First-principles data

Calculations on BaSr2V3O9 in P-3m1, No. 164 with SCAN+rVV10 (remark: doubtful: it includes the strain energy of another functional's geometry) yield an energy of mixing from BaVO3 and SrVO3 in the Pm-3m structure of 12.62 meV/atom.